Calculated properties

GGA-PBEsol gives the (010) surface of Nb2WRuO8 (space group Cmmm) (3.4 Å film) (remark: doubtful: a missing or small moment may come from starting with too little spin, or none) a density of states within about 0.2 eV of the Fermi level of 0.984 states/eV per atom. r²SCAN gives the neutral arsenic vacancy (site 1 of 4) in triclinic InGa6As4Sb3 (space group P1) (28-site supercell, all Δμ = 0 relative to the elemental phases) (remark: doubtful) a formation energy of 3.30 eV. HSE06 gives an antimony-for-niobium substitution (13-fold site) in a sheet of Nb2Se (sublattice concentration 1/16) a theoretical gap between filled and empty levels of 0.000 eV. PET-OMat-S (machine-learned potential) predicts that an iron-for-copper substitution in tetragonal MoCuAl4 (space group P4/mmm) (sublattice concentration 1/4) has a substitution energy of 0.62 eV. HSE06 predicts that monoclinic Li2H2Zn2C2SeO7 (space group Pm) (pair in the middle configuration) has a theoretical widest gap near the Fermi level of 2.349 eV, a theoretical gap between filled and empty levels of 2.349 eV and an interaction energy of the pair (negative for attraction) of 0.150 eV. r²SCAN+D3(BJ)-ATM predicts that monoclinic CsClF2 (space group C2/m) has a theoretical widest gap near the Fermi level of 4.165 eV and a theoretical gap between filled and empty levels of 4.165 eV. r²SCAN+rVV10 predicts that orthorhombic Ti3Co5 (space group Pbam) has a density of states within about 0.4 eV of the Fermi level of 0.682 states/eV per atom, a spin polarisation near the Fermi level of -6.52 % and a largest spin moment on one atom of 1.523 μB. r²SCAN predicts that Ag2In2STe2Se (space group C2) has a hole mass (harmonic mean over directions) of 0.224 m_e, a shear modulus (Hill average) of 13.72 GPa, a Young's modulus (Hill average) of 37.19 GPa, an energy of mixing from Ag2In2STe3 and Ag2In2SSe3 in the C2 structure of 9.460 meV/atom, a Poisson's ratio (Hill average) of 0.355 and a longitudinal speed of sound in a polycrystal of 3.293 km/s.